Crystal & Symmetry & System & Theory & Result \\
\hline
L12 PdNi3 & - & gold-on-nickel substitution, x_Au = 16.7% & rSCAN & mean density of states in a window of roughly ±0.4 eV centred on EF 1.300 states/eV per atom; spin polarization near EF -78.05 %; total spin magnetic moment of the cell 4.288 Bohr magnetons; highest spin moment of any atom 0.889 Bohr magnetons \\
Li2PtSb & F-43m, no. 216 & - & PBE & mean density of states in a window of roughly ±0.2 eV centred on EF 0.314 states/eV per atom; mean magnitude of the group velocity on the Fermi surface 8.095 10⁵ m/s \\